Simulation summary

r²SCAN+rVV10//rev-vdW-DF2 run on adlayer of MoCp on Si-terminated Mo3Si(110), 2.03 nm² cell (remark: not checked against measurements) finished: mean formation energy per adsorbate (0.5 per nm², against Mo(s), CH4(g) and H2(g)) = 4.89 eV, mean formation energy per adsorbate (1.0 per nm², against Mo(s), CH4(g) and H2(g)) = 4.92 eV, mean formation energy per adsorbate (1.5 per nm², against Mo(s), CH4(g) and H2(g)) = 4.97 eV, mean formation energy per adsorbate (2.0 per nm², against Mo(s), CH4(g) and H2(g)) = 4.96 eV, mean formation energy per adsorbate (3.0 per nm², against Mo(s), CH4(g) and H2(g)) = 5.28 eV, mean formation energy per adsorbate (3.4 per nm², against Mo(s), CH4(g) and H2(g)) = 5.44 eV
r²SCAN+rVV10 run on one Ag atom on free-standing pristine monolayer h-BN, where it lands, in a periodic sheet of 72 atoms finished: highest filled level relative to the vacuum (on the atom's side) = -4.52 eV, lowest empty level relative to the vacuum (on the atom's side) = -3.22 eV
r²SCAN on HSE06 geometries run on sinoite (Si2N2O), Sn_Si defect, charge -1, spin 1/2, about C1 symmetry, nucleus: Si with 1 O at 1.62 Å and 3 N at 1.72 to 1.75 Å, 3.02 Å from the atom with the most spin (remark: this charge is never the stable one) finished: net spin on the atom (in its Voronoi cell) = 0.003 electrons
transition-state theory on r²SCAN+rVV10 (no better than guessing on published processes) run on clean Ru(0001) vs. SiOCH modelled as methylated a-SiO2 with 2.8 Si-CH3/nm² and 1.4 OH/nm², initial uptake of (2,4-dimethylpentadienyl)(ethylcyclopentadienyl)ruthenium with no inhibitor, precursor at 10 Pa (remark: this method missed its lab check on sticking probabilities; first steps on ideal surfaces, not a film's selectivity; one patch of a glass that a learned potential made; the limits are for a further step that takes 1 s or no time; the slab may have a lower form; this approach missed its lab check on selectivity; uptake on Ru(0001) may be too high; uptake on SiOCH may be too low) finished: lower limit of log10 of the uptake rate on Ru(0001) over that on SiOCH (150 °C) = 11.2, upper limit of log10 of the uptake rate on Ru(0001) over that on SiOCH (150 °C) = 12.7
ωB97M(2)//PBE0-D3(BJ) run on gaseous [V(OMe)4]2 (remark: a ground state's spin is unsure) finished: energy of the broken-symmetry singlet relative to the triplet = 0.2 kJ/mol
HSE run on 2H-MoS2, K_Mo defect (remark: not converged with the cell's size; a lower state may be missing) finished: emission width at 300 K (electron capture at charge -1) = 0.24 eV
r²SCAN run on amorphous mixed oxide of indium, gallium and zinc in the atomic proportions 4:2:3, In atom (with a share of the trapped electrons; neighbours O at 2.11, 2.11 and 2.23 Å; nearest metal In at 2.80 Å; 2.76 Å from the defect) at interstitial H (charge -1; as a hydroxyl; nearest metals In at 2.6 Å, In at 2.7 Å, In at 2.8 Å, In at 2.8 Å and Zn at 3.1 Å) (remark: a learned potential made the glass; it may ionize in a larger cell; metals trap two of the electrons, and in HSE06 such forms are almost never as stable as charge +1; includes a lasting rearrangement of the glass) finished: gain of s electrons in the atom's sphere (relative to the same atom without the defect) = 0.20
r²SCAN+rVV10 run on Ruddlesden-Popper Ca2ZrO4, (001) film at 0% biaxial strain, space group Pbca (remark: not checked against measurements) finished: share of O in the valence band edge = 0.94, share of Ca in the valence band edge = 0.05, share of Zr in the conduction band edge = 0.81, share of Ca in the conduction band edge = 0.14, share of O in the conduction band edge = 0.05
DD-r²SCAN run on wurtzite GaN [P63mc], interstitial Ir, in its lowest form at each charge (remark: not checked against measurements) finished: relaxation volume (charge +1, Fermi level at the valence band top) = 21.9 Å³, relaxation volume (charge +1, Fermi level at the conduction band bottom) = 27.9 Å³, slope of the formation energy with tensile biaxial strain in the (001) plane (charge +1, Fermi level at the valence band top) = -389 meV/%, slope of the formation energy with tensile strain under uniaxial stress along [100] (charge +1, Fermi level at the valence band top, minimum over orientations) = -132 meV/%, slope of the formation energy with tensile strain under uniaxial stress along [100] (charge +1, Fermi level at the valence band top, maximum over orientations) = -128 meV/%
HSE run on beta-Ga2O3 [C2/m], As on O's site, on the O site with 3 Ga neighbours at a mean 1.91 Å, net spin 1 μB at charge 0 and 0 μB at charge -1 (remark: one charge is never the lowest (negative U)) finished: transition level above valence band (0/-1) = 2.90 eV, transition level below conduction band (0/-1) = 1.31 eV
RPBE ΔSCF on r²SCAN+rVV10 geometries run on bare Rh(111), C atom (in C2H6N; bonded to 3 H and N; one of 2 alike) of the adsorbed product of the step Hf(NMe2)4 → Hf(NMe2)3* + NMe2*, coverage 1.01 per nm² (remark: not checked against measurements; the product may have lower forms) finished: core-level C 1s binding-energy shift (relative to C bonded to 3 H and N in gaseous Hf(NMe2)4, after adding the adsorbate-free surface's work function) = -0.81 eV
rev-vdW-DF2 run on Mo/N-terminated β-Mo2N(001) with adsorbed Mo(NH2)(PF3)2 (remark: some starts fell apart, so it may be short-lived) finished: shortest bond from adsorbate Mo to surface N = 2.17 Å, shortest bond from adsorbate Mo to surface Mo = 2.36 Å, shortest bond from adsorbate F to surface Mo = 2.34 Å, shortest bond from adsorbate N to surface Mo = 2.17 Å, longest Mo-P bond length within the adsorbate = 2.32 Å, longest F-P bond length within the adsorbate = 1.69 Å
r²SCAN on r²SCAN+rVV10 geometries run on bare (111)-oriented iridium surface, Cl atom (in Cl2Ti; bonded to Ti, and to Ir of the surface) of the adsorbed product of the step TiCl3* → TiCl2* + Cl* (earlier: TiCl4 dissociates at its bond to Cl), coverage 0.98 per nm² (remark: the product may have lower forms) finished: Bader charge of Cl (ground state) = -0.53 e, Bader charge of Cl (with the core hole, counting its charge) = -0.01 e, adsorbate's gain of Bader electrons with the core hole (which overstates the charge transfer) = 0.68
HSE06//r²SCAN+rVV10 run on Si(110):H (one H per top Si atom) after 2.4 nm⁻² of the H is displaced by F, reaction H(surface) + 1/2 F2(g) → F(surface) + 1/2 H2(g), 1.25 nm² cell (remark: r2SCAN+rVV10 missed its lab check on metals) finished: mean reaction energy (from zero up to this coverage) = -3.72 eV
transition-state theory on rev-vdW-DF2//r²SCAN+rVV10 run on hydroxylated rutile SnO2(110) with 4.7 terminal OH and 4.7 bridging OH per nm², reaction O-Sn(NMe2)3* + H2O → O-Sn(NMe2)2(OH)* + HNMe2 (co-reactant's ligand exchange; following O-H* + Sn(NMe2)4 → O-Sn(NMe2)3* + HNMe2; the grafted Sn is bonded to one O and one OH of the surface), 1.29 nm² cell (remark: r2SCAN+rVV10 missed its lab check on barriers; a barrierless path may exist; a lower path may exist; sensitive to the slab's thickness) finished: log10 of the rate of crossing the barrier in s⁻¹ (from the gas at 1 Torr, per free site, 100 °C) = -0.7, log10 of the rate of crossing the barrier in s⁻¹ (from the gas at 1 Torr, per free site, 200 °C) = -0.2, log10 of the rate of crossing the barrier in s⁻¹ (from the gas at 1 Torr, per free site, 300 °C) = 0.2, log10 of the rate of crossing the barrier in s⁻¹ (from the gas at 1 Torr, per free site, 400 °C) = 0.5, log10 of the rate constant of crossing the barrier in s⁻¹ (from the adsorbed state, 100 °C) = 1.7, log10 of the rate constant of crossing the barrier in s⁻¹ (from the adsorbed state, 200 °C) = 4.1
ωB97X-D3(BJ) run on gas-phase reaction MoCl5 + Si(OH)(NH2)3 → Mo(OSi(NH2)3)Cl4 + HCl, second reactant: a molecular model of a silanol on nitride; surface modeled: silicon nitride finished: activation entropy at 298 K and 1 bar (from separated reactants, doublet path) = -185.8 J/(mol K), zero-point contribution to the activation enthalpy (from separated reactants, doublet path) = -11.8 kJ/mol
rev-vdW-DF2//r²SCAN+rVV10 run on AlN(10-10) surface terminated by one NH2 per top-layer Al and one H per top-layer N, reaction N-H* + N-Hf(NH2)3* → (N)2Hf(NH2)2* + NH3 (condensation; following N-H* + HfCl4 → N-HfCl3* + HCl and then N-HfCl3* + NH3 → N-HfCl2(NH2)* + HCl and then N-HfCl2(NH2)* + NH3 → N-HfCl(NH2)2* + HCl and then N-HfCl(NH2)2* + NH3 → N-Hf(NH2)3* + HCl; the grafted Hf is bonded to one NH and one NH2 of the surface), 0.93 nm² cell (remark: not checked against measurements) finished: activation barrier = 0.45 eV, reverse barrier (from the adsorbed products) = 0.24 eV, overall barrier (largest rise from any state to a later one, desorption included) = 1.36 eV
HSE run on tetragonal (P42/nmc) HfO2 with Al on 6.25% of the cation sites and F on 3.12% of the anion sites, stress-free, one quasi-random Hf30Al2O62F2 cell (remark: the same calculation in r2SCAN+rVV10 missed its lab check; the tetragonal cell is distorted, and is tetragonal only on average; the cell is held, and may deform if free; functionals disagree widely) finished: mean static permittivity (at fixed strain) = 51.7, lowest principal static permittivity (at fixed strain) = 18.5, middle principal static permittivity (at fixed strain) = 39.4, highest principal static permittivity (at fixed strain) = 97.1
CCSD(T)//ωB97X-D3(BJ) run on ion-pair production in the gas phase (e + SiF2(NH2) → SiF2⁺ + NH2⁻ + e) (remark: not checked against measurements) finished: thermochemical threshold energy at 0 K = 12.57 eV
PBEsol ΔSCF on r²SCAN geometries run on periclase (MgO), V_O defect, charge +2, atom: O with 6 Mg at 2.06 to 2.19 Å, 2.9 Å from the defect (remark: such values missed their lab check) finished: core-level O 1s binding-energy shift (relative to the perfect crystal) = 0.85 eV
r²SCAN+rVV10//rev-vdW-DF2 run on gaseous MoC4F6O4 in the saturated vapor over solid Mo2(O2CCF3)4, molecular crystal, space group P-1, 1 formula unit per primitive cell (remark: the same calculation in rev-vdW-DF2 missed its lab check on differences between like compounds; melting and decomposition are ignored; a very soft mode may overstate the entropy and pressure) finished: mole fraction (at the temperature where the vapor pressure is 1 Torr) = 1.2e-21
rev-vdW-DF2 run on AlH2Cl* → AlH2* + Cl* on Al/Ir-terminated IrAl(110) (remark: this method puts whole depositions too far uphill; a bond is so stretched that an adsorbate may be little more than its pieces) finished: reaction energy (each species adsorbed separately) = 0.83 eV
DD-PBE0 run on V_O in a-In-Ga-O (In:Ga = 1:5), 180-atom sample no. 7 (remark: a learned potential made the glass; not checked against measurements) finished: long-range migration barrier from the deepest site (charge +2) = 1.32 eV
DFT-LDA run on antipolar Pbca phase of Hf0.5Zr0.5O2 with 6.25% of the cations replaced by Y, another 3.12% by Ti and 1.56% of the O atoms removed for charge compensation, stress-free, one quasi-random Zr15Hf14Y2TiO63 cell (remark: not checked against measurements) finished: shortest edge of the pseudocubic cell = 4.993 Å, middle edge of the pseudocubic cell = 5.018 Å, longest edge of the pseudocubic cell = 5.201 Å